Calculations on the reaction Ru(CH2CHCHCH2)(PhEt)* → Ru(CH2CHCCH2)(PhEt)* + H* on Ru(10-15) (PhEt: ethylbenzene) with harmonic transition-state theory on rev-vdW-DF2 (remark: this method missed its lab check on barriers) yield a log10(kf/s⁻¹) at 200 °C of 6.9, a log10(kf/s⁻¹) at 300 °C of 7.9, a log10(kf/s⁻¹) at 400 °C of 8.6, a log10 of the backward rate constant in site⁻¹ s⁻¹ at 300 °C and unit coverages of -4.6 and a log10 of the reaction probability per gas-surface collision at 300 °C of 0.0. Calculations on the reaction SiH4* → SiH3* + H* on Rh(111) precovered with 1.3 acac per nm² (1.57 nm² cell, acac: acetylacetonate) with RPBE//rev-vdW-DF2 (remark: a bond is so stretched that an adsorbate may be little more than its pieces; an adsorbed state may be short-lived; the path may rise further; only an estimate, as no saddle converged; further bonds break past the saddle) yield a reverse activation barrier from the separately adsorbed products of 2.01 eV. Calculations on a defect pair of a substitutional Al atom and a substitutional Au atom (Al_Si–Au_Si) in elemental silicon-I (charge -1, spin 1/2, about Cs symmetry, nucleus: Si with 4 Si at 2.32 to 2.36 Å, 4.7 Å from the atom with the most spin, mean of 2 alike) with r²SCAN on HSE06 geometries yield an atomic spin population (Voronoi partitioning) of 0.018 electrons. With r²SCAN+rVV10, we obtain for HfCl4 adsorbed on a full inhibitor layer of methanesulfonic acid (bound by MeSO3H → CH3SO3* + ½ H2; 6.1 per nm²), less one molecule per cell, on clean W(110) surface (in-plane cell area 1.48 nm²) (remark: not checked against measurements) a molecular adsorption energy (negative if bound) of -1.28 eV. Calculations on Cl_i in a-In-Ga-Zn-O (In:Ga:Zn = 1:3:6) (EF at the CBM, referenced to ½Cl2) with hybrid DFT (HSE06) (remark: a learned potential made the glass; not checked against measurements) yield a formation energy standard deviation among defect sites, charge -1 of 0.26 eV. With r²SCAN on HSE06 geometries, we obtain for a defect pair of a H interstitial and an O self-interstitial (H_i–O_i) in sapphire (aluminium oxide) (charge 0, spin 1/2, about C1 symmetry, nucleus: Al with 6 O at 1.84 to 2.06 Å, 1.89 Å from the atom with the most spin) (remark: this charge is never the stable one) an atomic spin population (Voronoi partitioning) of -0.005 electrons. Calculations on an O atom (bonded to 2 In and 1 Ga; 2.55 Å from the defect) at an O vacancy holding one H (charge +1; as H on metal; the missing O was bonded to 2 In and 2 Ga; nearest metals Ga at 1.9 Å, In at 2.2 Å, Ga at 2.6 Å, In at 2.8 Å and In at 3.5 Å) in melt-quenched amorphous InGaZnO4 (quench rate 270 K/ps) with DFT (r2SCAN) (remark: such values missed their lab check; a learned potential made the glass) yield a ¹⁷O C_Q of 4.74 MHz and a quadrupolar asymmetry parameter ηQ of 0.45. Calculations on the band of the Hf-O stretch of O bonded to Hf and Si (mixed with the O-Si stretch of SiH3 bonded to O; one mode per cell) at the reacting site after the step Hf-O-H* + SiH3(NiPr2) → Hf-O-SiH3* + HNiPr2 (earlier: HfCl4 binds at O-H and loses Cl as HCl, then H2O replaces the grafted group's Cl with OH, releasing HCl (three times)) on α-cristobalite SiO2(101) with 4.9 single silanols per nm² (1.6 nm² cell) with DFT-PBEsol (remark: such values missed their lab check in r2SCAN+rVV10; the product may have lower forms; less sure, as it couples to atoms that were held) yield a harmonic frequency ω of 382 cm⁻¹. With scalar-relativistic LDA, we obtain for an isolated pair of neutral Zr and Sb atoms (lowest electronic state found, classical scattering by the repulsive part of the potential, by centre-of-mass energy) (remark: not checked against measurements) a momentum-transfer cross section at 100 eV of 5.40 Å², a momentum-transfer cross section at 300 eV of 3.38 Å², a momentum-transfer cross section at 1000 eV of 1.87 Å² and a momentum-transfer cross section at 3000 eV of 1.00 Å². Calculations on a substitutional Mo impurity at the Ga site (Mo_Ga) in wurtzite gallium(III) nitride (q = +3) with DFT (r2SCAN) yield a Mo self-force constant along the softest principal axis of 39.1 eV/Å², a middle eigenvalue of the on-site force-constant matrix of Mo of 42.4 eV/Å² and an on-site force constant of Mo along the stiffest direction of 42.4 eV/Å². With RPBE on rescaled r²SCAN geometries, we obtain for a freestanding 1.12 nm thick membrane with (110) surface orientation, made of Mo (molybdenum) (Im-3m) (5 atomic planes, ordered array of 7.1 H adatoms per nm² on the upper surface, at 300 K, current flow in the [001] direction) (remark: not checked against measurements) a Sharvin conductance per unit width of 16.5 G₀/nm, a ballistic electrical conductance divided by cross-section area of 1.14 ×10¹⁵ S/m², a ballistic conductance per unit area relative to bulk of 0.914, a conductivity ratio σ/σ_bulk assuming equal, constant relaxation times of 0.666 and a ballistic conductance relative to the clean film along the same crystal direction of 0.834. With DFT (r2SCAN), we obtain for a substitutional La impurity at the C site (La_C) in zinc-blende carborundum (charge state +3, La relaxed off-center) a La–Si distance for the 2 nearest Si atoms among the neighbors of La and of its initial site of 2.50 Å, a spring constant for stretching between lanthanum and each of the 2 closest silicon atoms adjacent to it or to its initial position of 13.5 eV/Å², a La–C distance for the 4 nearest C atoms among the neighbors of La and of its initial site of 2.60 Å, a spring constant for stretching between lanthanum and each of the 4 closest carbon atoms adjacent to it or to its initial position of 3.7 eV/Å², a d(La–Si) for the 3rd–4th closest Si atoms among the neighbours of La and of its original site of 2.81 Å and a stretching constant k(La–Si) for the 3rd–4th nearest Si among atoms neighboring La or its starting site of 7.3 eV/Å². With optB88-vdW//rev-vdW-DF2, we obtain for CH2NH on the (111) surface of copper (remark: the same calculation in rev-vdW-DF2 missed its lab check) a binding energy to the surface (negative if bound) of -0.76 eV and a formation energy E_f with respect to gaseous CH4, NH3 and H2 of 1.58 eV. With transition-state theory on rev-vdW-DF2//r²SCAN+rVV10, we obtain for the reaction O-H* + MoO2Cl2 → O-MoO2Cl* + HCl at a full inhibitor layer of butanethiol (bound by BuSH + OH* → C4H9S* + H2O; 4.1 per nm²), less one molecule per cell, on amorphous MoO3 with 4.1 OH/nm² (model of the native oxide on Mo) (surface cell area 1.46 nm², p = 10 Pa) (remark: not checked against measurements; one patch of a glass that a learned potential made; with estimated vibrations) an Ea(from adsorbed state, 400 °C) in the Arrhenius rate law of 0.84 eV, a log k (base 10, k in s⁻¹) for the surface reaction from the adsorbed state at 400 °C of 6.9, a log10 of the reverse rate constant in s⁻¹ at 400 °C of 12.9 and a base-10 logarithm of the reactive sticking coefficient, 400 °C of -4.6. Calculations on the etch step (*Ge)SiCl3 + *Ge-Cl → *Ge-*Ge + SiCl4(g), where the two that stay were already bonded before the step (SiCl4 leaving, with a neighbour's Cl; once the site has reacted with 2 HCl) on (2×1)-reconstructed Si0.5Ge0.5(100) surface with each dimer atom terminated by one chlorine atom (initial coordination shell of the reacting Si: 3 Cl at 2.03, 2.03 and 2.04 Å plus 1 Ge at 2.43 Å, scissile bond 2.43 Å, supercell area 1.22 nm²) with r²SCAN+rVV10 (remark: includes the strain of a crowded layer; one random arrangement of the alloy) yield a zero-point correction to the activation barrier of -0.02 eV. With rev-vdW-DF2 with spin-orbit coupling, we obtain for a parallel bilayer of MgCl2 on H-MoTe2 in AbA BcA stacking (stacking notation starts at the bottom, capitals mark anions, common in-plane lattice imposed on the layers) (remark: not checked against measurements) a K-point valence band edge referenced to the upper vacuum level of -4.825 eV, a layer-projected weight of the valence band maximum (VBM) on layer 1 from the bottom of 100 %, a layer-projected weight of the valence band maximum (VBM) on layer 2 from the bottom of 0.00 %, an E_CBM at K w.r.t. the vacuum above the top surface of -3.890 eV, a fraction of the CBM probability density in layer 1 from the bottom of 100 % and a fraction of the CBM probability density in layer 2 from the bottom of 0.00 %.